Calculated properties

crystal & symmetry & case & method & remark & E_a for diffusion, equilibrium c_v, Mo-rich [eV] & E_a for diffusion, equilibrium c_v, P-rich [eV] \\
\hline
MoP & P-6m2 & vacancy-assisted Cu migration, on Mo's site, paired with a vacancy of Mo, rich limits set by the pure elements or spontaneous vacancies, ignoring other compounds & PBEsol on r²SCAN geometries & the same calculation in r2SCAN missed its lab check; a structure wasn't relaxed in its final electronic state; a saddle isn't fully relaxed; diffusion in real samples may be far faster & 6.18 & 4.66 \\